Sc substituting for Hf in Hf3Si (Pm-3n) (1 in 24) was studied in DFT (r2SCAN), where its D(E) averaged from about 0.4 eV below to about 0.4 eV above E_F equals 1.011 states/eV per atom. cubic Mg1 Pt1 Te1 (F-43m, #216) was studied in DFT (LDA), where its D(E) averaged from about 0.4 eV below to about 0.4 eV above E_F equals 0.179 states/eV per atom. Within DFT (PBEsol), a neutral Ni-on-Ru antisite in Sc2Ru3Ni (R-3m) (24-atom cell) is found to have a D(E) averaged from about 0.4 eV below to about 0.4 eV above E_F of 0.860 states/eV per atom. Within HSEsol, neutral N_i in orthorhombic N4 Ti1 W3 (Imm2, #44) (calculated in a cell of 32 atoms) is found to have a D(E) averaged from about 0.4 eV below to about 0.4 eV above E_F of 0.276 states/eV per atom.